Simulation summary

Calculations on monoclinic Pb₄SSe₂Te [Pm, no. 6] with rev-vdW-DF2 yield an average distance from the Pb site to its 3 nearest neighbors of 3.041 Å.